Calculated properties

| Compound | Symmetry | System | Method | Remark | Result |
|---|---|---|---|---|---|
| a-InGaZnO (In:Ga:Zn = 1:1:4) | - | Zn atom (bonded to 4 O; to 5 O without the defect; 2.85 Å from the defect) at interstitial H (charge -1; as a hydroxyl; nearest metals Zn at 2.5 Å, In at 2.6 Å, Zn at 2.9 Å, In at 2.9 Å and Zn at 3.4 Å) | LAK on r2SCAN geometries | such values missed their lab check; a learned potential made the glass; metals trap two of the electrons, and in HSE06 such forms are almost never as stable as charge +1; includes a lasting rearrangement of the glass | ⁶⁷Zn quadrupole coupling constant (C_Q) -33.3 MHz |
| iron interstitial in amorphous InGaZnO4 | - | +3 charge state, Fermi level at the middle of the gap, averaged over supercells using the most stable site in each | PBEsol on r2SCAN geometries | not checked against measurements; a learned potential made the glass | solution energy relative to bulk Fe -1.94 eV; solution energy referenced to the isolated Fe atom -7.60 eV |
| 4H-silicon carbide | - | magnesium atom occupying a silicon lattice site paired with a magnesium atom occupying a silicon lattice site (MgSi–MgSi), 4H polytype, charge 0, spin 2, on the hexagonal site of Si and the quasi-cubic site of Si, about C1 symmetry, nucleus: Si with 4 C at 1.82 to 1.89 Å, 1.82 Å from the atom with the most spin | HSE06 | a state with opposed spins is lower; the ground state is unsure; the isotropic part lacks core polarization | ²⁹Si principal hyperfine coupling constant (smallest in magnitude) 8.27 MHz; median-magnitude eigenvalue of A(²⁹Si) 9.71 MHz; silicon-29 hyperfine interaction along the principal axis of strongest coupling 9.95 MHz |
| bare TiC(100) | - | ordered monolayer of the thiol C12H26S (R-SH → RS* + ½ H2, R = dodecyl), 4.29 molecules per nm², 2 per cell | BEEF-vdW on rev-vdW-DF2 geometries | this kind of calculation missed its lab check; such changes were mostly too negative | coating-induced work function change -0.69 eV |
| α-quartz SiO2 | P3221 | Zr on Si's site next to interstitial O, charge +1, spin 1/2, about C1 symmetry, nucleus: Si with 4 O at 1.59 to 1.71 Å, 2.52 Å from the atom with the most spin | r2SCAN on HSE06 geometries | the isotropic part lacks core polarization | ²⁹Si isotropic hf coupling (Axx + Ayy + Azz)/3 10.2 MHz; A_dip(²⁹Si) (A∥ = A_iso + 2A_dip) -1.46 MHz |
| polar o-ZrO2 co-doped on the cation sublattice with Al (3.12%) and V (3.12%) | - | cell and ions relaxed to zero stress, single Zr30AlVO64 SQS cell | r2SCAN+rVV10 | - | theoretical density 5.895 g cm⁻³; effective frequency of the polar phonons 284 cm⁻¹ |
| gaseous SbH2(OtBu) | - | name: (tert-butoxo)dihydridoantimony | CCSD(T)//ωB97X-D3(BJ) | not checked against measurements | ionization energy without geometry relaxation 9.56 eV; adiabatic electron affinity EA_ad 0.07 eV; anion vertical detachment energy 1.51 eV |
| Al2O3 on Al0.25Ga0.75N(0001) | - | Ga atom (bonded to 1 H at 1.66 Å, 3 N at 1.97 to 2.04 Å and 1 O at 2.01 Å; bonded to the added H; 0.8 Å into the Al0.25Ga0.75N from the interface at the Ga face (0001) of Al0.25Ga0.75N) at interstitial H (charge -1; 0.3 Å into the amorphous Al2O3 from the interface at the Ga face (0001) of Al0.25Ga0.75N) in a stack | HSE06 ΔSCF | atoms' shifts narrowly missed their lab check; one small model of the interface; the glass has partly ordered | Ga 2p BE shift vs. the same atom without the defect -0.80 eV |
| clean Ni(111) | - | ordered monolayer of the thiol C6H6S (R-SH → RS* + ½ H2, R = phenyl), molecular coverage 3.85 nm⁻², 2 per periodic cell | rev-vdW-DF2 | not checked against measurements; uncertain by about 0.2 μB; a ring has leant over, and binds through its carbons | spin moment of the ferromagnetic slab after coating minus that before -0.7 μB per molecule |
| cubic tantalum carbide (TaC) | #225 | self-supporting film (orientation (100), thickness 1.12 nm), 5-layer slab | r2SCAN | - | relaxed d_1,2 (top layer = 1) 2.205 angstrom; relaxed d_2,3 (top layer = 1) 2.232 angstrom; relaxed d_3,4 (top layer = 1) 2.232 angstrom |
| cubic yttrium oxide | - | silicon atom occupying an yttrium lattice site paired with a calcium atom occupying an yttrium lattice site (SiY–CaY), charge -1, spin 1/2, on the Y site with 6 O at a mean 2.28 Å and the Y site with 6 O at a mean 2.28 Å, about C1 symmetry, nucleus: Y with 6 O at 2.22 to 2.68 Å, 3.89 Å from the atom with the most spin | PBEsol on HSE06 geometries | this charge is never the stable one | net spin within the atom's Voronoi cell 0.186 electrons |
| clean W(110) | - | surface W atom (bonded to 10 W, and to Cl of the adsorbate; level with the adsorbate-free surface's top heavy atom; one of 4 alike) beside the adsorbed product of the step BCl3 → BCl2* + Cl*, θ = 0.88 nm⁻² | r2SCAN+rVV10 | the product may have lower forms | min. W-W bond distance 2.69 angstrom; longest W–W bond length 3.20 angstrom; tungsten–chlorine bond distance to the adsorbate 2.57 angstrom |
| amorphous oxide of In and Ga in the atomic ratio 1:5 | - | O atom (of a hydroxyl; neighbours Ga at 1.84 Å (which has 4 O), In at 2.15 Å (6 O); H at 0.987 Å; 0.99 Å from the defect) at interstitial H (charge +1; as a hydroxyl; nearest metals Ga at 2.2 Å, Ga at 2.5 Å, In at 2.6 Å, Ga at 2.8 Å and Ga at 3.0 Å) | r2SCAN with a full core hole | such values missed their lab check; a learned potential made the glass | chemical shift of the O K absorption edge onset vs. the same atom with the defect absent 1.70 eV; O K-edge XANES centroid shift (same atom, with defect minus without) 0.86 eV |
| rutile-phase TiO2 | - | coherent (110) film in the I212121 phase at 0% biaxial strain, ideal rutile axes chosen so that a ≤ b | PBEsol | the same calculation in r2SCAN+rVV10 missed its lab check; its symmetry isn't settled; r2SCAN+rVV10 missed a lab check of how strain shifts anatase's soft mode; undoped rutile TiO2 comes out much too soft | soft-mode fraction of the ionic dielectric constant along a 0.93; fraction of the b-axis ionic permittivity due to the soft mode 0.93 |
| interstitial N2 molecule in amorphous In-Ga-Zn oxide (In:Ga:Zn = 2:1:2) | - | mean over sites beside voids | HISS | a learned potential made the glass; not checked against measurements; a lower hop is often missed; one hop doesn't show how mobile it is | smallest site-to-site hopping barrier of N2 (one hop, charge 0) 1.40 eV |
| a bilayer of SnSSe (S-Sn-Se from the bottom) on HfSe2 in AbC BaC stacking | - | sites lettered from the bottom, anions in capitals, strained to a common lattice | HSE06-D3(BJ) on r2SCAN+rVV10 geometries | not checked against measurements; sensitive to the layer spacing, which this method didn't relax | E − E(AbC AcB) 10.93 meV per unit cell |
| amorphous InGaZnO4 with 6.9 OH per nm² | - | surface O atom (bonded to Ga and In, and to Ta of the adsorbate; 0.4 Å below the adsorbate-free surface's top heavy atom) beside the adsorbed product of the step O-Ta(NMe2)4* + H2O → O-Ta(NMe2)3(OH)* + HNMe2 (earlier: Ta(NMe2)5 binds at O-H and loses NMe2 as HNMe2), coverage 0.86 per nm² | r2SCAN on r2SCAN+rVV10 geometries | one small patch, and a learned potential made the glass; the surface is metastable, as it has a lower form; the product may have lower forms | O Bader charge (ground state) -1.27 e; net Bader charge of the core-ionized oxygen atom, core-hole charge included -0.79 e |
| zinc-blende InAs | F-43m | Cr on In's site, charge +1, 2 unpaired electrons, no free-carrier scattering, 1e20 defects/cm³ | PBEsol (partly with r2SCAN force constants) + T-matrix and Boltzmann transport | the same calculation in r2SCAN missed its lab check on dopants that give free carriers; the defect's scattering is probably a little low; leaves out scattering by the defect's spin or reorientation; the host's gap nearly or wholly closes in this functional; sensitive to a small gap between the defect's levels | κL at 200 K 20.3 W/m-K; κL at 400 K 10.5 W/m-K; κL at 600 K 6.81 W/m-K |
| RuAl(110) surface carrying 1.0 F atoms per nm² on its terrace | - | etch step *RuF3 + *F → RuF4(g) (the Ru is an adatom, and takes F from the terrace), 1.00 nm² surface cell | rev-vdW-DF2//r2SCAN+rVV10 | not checked against measurements; a higher saddle may lie on the way; its electronic state is in doubt; r2SCAN+rVV10's magnetism here may be an artefact; the open-shell product is less sure | highest overall barrier between any state and a later state, with the desorption step counted 5.72 eV |
| a-InGaZnO (In:Ga:Zn = 2:3:1) | - | Ga atom (bonded to 4 O; to 5 O without the defect; 2.51 Å from the defect) at an O vacancy (charge 0; the missing O was bonded to 3 In and 1 Ga; nearest metals In at 1.7 Å, In at 2.3 Å, Ga at 2.5 Å, Ga at 2.8 Å and In at 2.8 Å) | r2SCAN | such values missed their lab check; a learned potential made the glass | ⁷¹Ga NMR quadrupolar coupling parameter C_Q 10.3 MHz; electric field gradient asymmetry parameter 0.71 |
| GaN(0001), with three Cl for every four top Ga atoms | - | ligand transfer Cl* + Hacac → acac* + HCl, which hands acac to a top Ga atom (originally bonded to 3 N and 2 Cl), 1.05 nm² cell | ωB97M-V//r2SCAN+rVV10 | not checked against measurements; the polar slab has an unscreened field | E_ads of the reactant prior to reaction (more negative = stronger binding) -0.50 eV |
| yttrium adatom on palladium (100) | - | - | r2SCAN+rVV10 | this method missed its lab check on barriers; the slab's magnetism may be an artefact | minimum activation energy for surface diffusion by hopping 0.698 eV; energy barrier for the exchange mechanism with a surface atom 0.915 eV |
| cubic tantalum (Ta) | #229 | iridium diffusing by the vacancy mechanism, Ta-site substitutional–vacancy pair, vacancy also on the Ta site | r2SCAN | this method missed its lab check on differences between solutes | Q with thermal equilibrium vacancies 5.02 eV; activation energy of diffusion at a fixed vacancy concentration 1.85 eV |
| a-InGaZnO (In:Ga:Zn = 2:1:1) | - | In atom (bonded to 5 O; 3.31 Å from the defect) at an O vacancy with one H 2.3 Å away (charge -1; as H on metal; the missing O was bonded to 1 In, 1 Ga and 1 Zn; the metals nearest to the vacant site are Ga at 1.6 Å, In at 1.8 Å, Zn at 2.6 Å, Zn at 2.9 Å and Ga at 3.4 Å) | r2SCAN | not checked against measurements; a learned potential made the glass; metals trap two of the electrons, and in HSE06 such forms are almost never as stable as charge +1; without the cell's charged background, about 0.2 eV higher per unit of positive charge; with the core hole its sign may differ | initial-state indium 1s core-electron binding energy minus its mean value in the film without defects -0.01 eV; initial-state In 1s core-level binding energy shift relative to the same atom in the defect-free structure 0.02 eV |